[DFT (PBE)] Nb₂GeSe (Imm2), (1 0 0) surface, film thickness 6.9 Å: E_surf = 1.76 J/m²
[DFT (PBE)] TiTaC (Imma), (1 1 0) surface, film thickness 4.3 Å (remark: doubtful: it includes the strain energy of another functional's geometry): E_surf = 2.08 J/m²
[DFT (PBEsol)] MgSc2Al (Fm-3m), (110) surface, 7.3 Å film: E_surf = 1.37 J/m²
[PET-MAD-S 1.6 (machine-learned potential)] PtCuAl3 (P3m1), (11-20) surface, 6.4 Å film: E_surf = 1.41 J/m²
[DFT (PBE)] TiO₂-II, (1 0 0) surface, film thickness 9.1 Å (remark: doubtful: it includes the strain energy of another functional's geometry): E_surf = 1.22 J/m² [expt.: TiO2 (rutile, P42/mnm): mean surface energy 2.2 J/m² (anhydrous surface)]
[DFT (PBEsol)] cubic CdSe (F4̄3m), (1 1 0) surface, film thickness 10.9 Å (remark: doubtful: it includes the strain energy of another functional's geometry): E_surf = 0.34 J/m²
[DFT (PBEsol)] ε-TiO, (101̄1) surface, film thickness 4.7 Å: E_surf = 1.74 J/m²
[DFT-LDA] In3PAs2 (C2), (100) surface, 6.3 Å film: E_surf = 0.75 J/m²
[PET-OMat-S (machine-learned potential)] Na₂MnN₂ (P3̄m1), (112̄0) surface, film thickness 8.9 Å: E_surf = -0.21 J/m²
[DFT (PBEsol)] NbRuAl2 (I-4m2), (100) surface, 7.9 Å film: E_surf = 2.03 J/m²
[DFT (PBE)] Ta₂NbSi₆ (C222), (0 0 1) surface, film thickness 6.6 Å (remark: doubtful: it includes the strain energy of another functional's geometry): E_surf = 2.41 J/m²
[PET-OMAD-S (machine-learned potential)] CuBi (P6₃/mmc), (112̄0) surface, film thickness 4.3 Å: E_surf = 0.60 J/m²
[DFT (PBEsol)] CsCl-type CoSi (Pm-3m), (110) surface, 11.7 Å film: E_surf = 1.14 J/m²
[SevenNet-l3i5 (machine-learned potential)] FeNi (R3̄m), (112̄0) surface, film thickness 5.0 Å: E_surf = 2.05 J/m²
[MEAM (force field)] Co₃Pd (Imm2), (1 0 0) surface, film thickness 3.9 Å: E_surf = 2.15 J/m²
[DFT (PBE)] NiAl5 (C2/m), (100) surface, 20.0 Å film: E_surf = 0.76 J/m²